Computed values

Compound, Symmetry, Functional, Remark, Bulk-to-shear modulus ratio, Longitudinal speed of sound [km/s], Transverse speed of sound [km/s], Average elastic wave velocity vm [km/s], Debye characteristic temperature [K], κ_min [W/m-K], measured
Hf4CAs2N, P-3m1, r2SCAN meta-GGA, "metallic, and in good metals electrons carry most of the heat", 1.52, 5.41, 3.20, 3.54, 423, 1.1, -
MgF2, Pa-3, r2SCAN meta-GGA, -, 1.83, 7.62, 4.28, 4.77, 658, 1.9, "MgF2 (rutile, P42/mnm): longitudinal speed of sound 7.41 km/s (polycrystal, 298 K, ultrasonic pulse), transverse speed of sound 4.14 km/s (polycrystal); MgF2 (tetragonal, P42/mnm): Debye temperature 535 K (single crystal)"
BiCu3O2(SeO3)2Br, Pmmn, r²SCAN+rVV10, -, 2.51, 4.30, 2.19, 2.46, 299, 0.81, -
(C6H10N2)Cl2, P-1, r²SCAN+rVV10, -, 2.87, 4.56, 2.22, 2.50, 351, 1.1, -
Sr2Ca3Ga4, P21/c, r2SCAN meta-GGA, "metallic, and in good metals electrons carry most of the heat", 1.81, 3.83, 2.16, 2.40, 230, 0.47, -
Ba5GeSi2, I4/mcm, r2SCAN meta-GGA, "metallic, and in good metals electrons carry most of the heat", 1.68, 3.22, 1.86, 2.06, 183, 0.34, -
VZnGa, P4/nmm, r2SCAN meta-GGA, "metallic, and in good metals electrons carry most of the heat", 1.71, 4.95, 2.84, 3.15, 383, 0.99, -
Y2Mn3RuSi4, P-4m2, r2SCAN meta-GGA, "metallic, and in good metals electrons carry most of the heat", 1.44, 6.34, 3.81, 4.22, 492, 1.2, -